| formula | system | functional | remark | product-state energy referenced to the isolated neutral passivated defect and gaseous HF [eV] |
|---|---|---|---|---|
| near-interface Si dangling bond backbonded to 2 Si + 1 O, SiO2 on Si(001), model 3 | 0.7 Å into the Si from interface 2, total charge 0, reaction: Si-H + HF → Si-F + H2 | RPBE | one path at one site in one model; an end point may not be fully relaxed; the path dips below its end; the products have a lower arrangement; not checked against measurements | 0.49 |
| •Ga≡N3 defect near the interface of SiO2 on polar-face GaN | 0.7 Å into the GaN from interface 1, the Ga face, (0001), of GaN against SiO2, total charge 0, reaction: among the atoms of Ga-H + HF, a step that breaks Ga-O and F-H and forms Ga-F and H-H | HISS | one path at one site in one model; the H2 is bound to the site; an end point may not be fully relaxed; the path dips below its end; not checked against measurements | -0.75 |
| a Ge dangling bond (backed by two Ge and one O) near the interface of Al2O3 on Ge(001) | 0.3 Å into the Ge from interface 2, the lower (001) face of Ge against Al2O3, total charge 0, reaction: Ge-H + HF → Ge-F + H2 | HSE06 | one path at one site in one model; the products have a lower arrangement; not checked against measurements | 1.09 |